Simulation summary

- Ca2Pd (I4/mcm): LDA DOS near EF (about ±0.2 eV) 0.564 states/eV per atom
- NbWZr (Imma): r²SCAN+SOC DOS near EF (about ±0.2 eV) 0.780 states/eV per atom
- Co2Ga3 (P-3m1): HISS DOS near EF (about ±0.2 eV) 0.551 states/eV per atom, Hill shear modulus 73.13 GPa, Young's modulus (Voigt–Reuss–Hill average) 192.3 GPa, c11 282.2 GPa, c12 130.5 GPa, c13 92.45 GPa
- C2GeSi5 (Amm2), at 1.5 GPa: HSE06 DOS near EF (about ±0.2 eV) 0.043 states/eV per atom
- Ca2Rh (I4/mcm): PBEsol DOS near EF (about ±0.2 eV) 0.579 states/eV per atom, Hill shear modulus 22.48 GPa, Young's modulus (Voigt–Reuss–Hill average) 58.39 GPa, c11 83.02 GPa, c12 39.80 GPa, c13 25.90 GPa
- Cu3S2 (R32), on the lattice of Pd3S2: LDA (remark: doubtful: the average over energy may be far from the value at the Fermi level itself, and can even change the other way) DOS near EF (about ±0.2 eV) 1.037 states/eV per atom
- F6FeMg (R-3), +2.4% biaxial strain in the (0001) plane, other dimensions held: r²SCAN+rVV10 DOS near EF (about ±0.2 eV) 0.613 states/eV per atom, spin polarization P close to the Fermi level 100 %, highest spin magnetic moment among all atomic sites 3.392 μB, strain energy per atom 1.894 meV per atom, mean in-plane stress (negative in compression) 1.115 GPa
- C54 titanium disilicide, +1% biaxial strain in the (010) plane: MS2 DOS near EF (about ±0.2 eV) 0.359 states/eV per atom
- GaIr2Ni (P4/mmm): WC DOS near EF (about ±0.2 eV) 0.766 states/eV per atom, mean Fermi speed 3.392 10⁵ m/s
- CHfSbTa (P63mc), on the lattice of HfZrCSb: HISS+SOC DOS near EF (about ±0.2 eV) 0.281 states/eV per atom
- MoPt2W (Pmmm), on the lattice of WMoRh2: rev-vdW-DF2 DOS near EF (about ±0.2 eV) 0.945 states/eV per atom
- epsilon-titanium monoxide, +4.5% biaxial strain in the (0001) plane: WC DOS near EF (about ±0.2 eV) 0.161 states/eV per atom
- ζ′-Au5Sn: HISS DOS near EF (about ±0.2 eV) 0.201 states/eV per atom
- Al3CuIn2Y3 (P-62m): LDA DOS near EF (about ±0.2 eV) 0.459 states/eV per atom
- NbS3SeW (P3m1): rVV10 DOS near EF (about ±0.2 eV) 0.522 states/eV per atom, Hill shear modulus 29.30 GPa, Young's modulus (Voigt–Reuss–Hill average) 74.67 GPa, c11 181.7 GPa, c12 52.98 GPa, c13 12.29 GPa
- CNV2Zr2 (P2/m): PBEsol DOS near EF (about ±0.2 eV) 0.644 states/eV per atom, Hill shear modulus 67.61 GPa, Young's modulus (Voigt–Reuss–Hill average) 180.5 GPa, direction-averaged Drude plasma frequency 3.139 eV, product of resistivity and electron mean free path, averaged over directions 14.70 10⁻¹⁶ Ω m², ν_VRH 0.335